When BeSrPF (P4/nmm, No. 129) is calculated with r2SCAN meta-GGA, the bulk modulus is 74 GPa. When AlHo3C3 (Pmma, No. 51) is calculated with r²SCAN+D4, the bulk modulus is 94 GPa. When CrYB4 (Pbam, No. 55) is calculated with r²SCAN+rVV10, the bulk modulus is 206 GPa. When MnHfGe2 (Pbam, No. 55) is calculated with r2SCAN meta-GGA, the bulk modulus is 111 GPa. When Tl3Te2 (P-3m1, No. 164) is calculated with r2SCAN meta-GGA, the bulk modulus is 24 GPa. We ran r2SCAN meta-GGA on Rh5Sc2Sb (Pbam, No. 55) and found that its bulk modulus is 188 GPa. When Zn2SnSiN4 (Pc) is calculated with r²SCAN+rVV10, the bulk modulus is 182 GPa. We ran r2SCAN meta-GGA on Zn2Pd2Sr (I4/mmm, No. 139) and found that its bulk modulus is 79 GPa.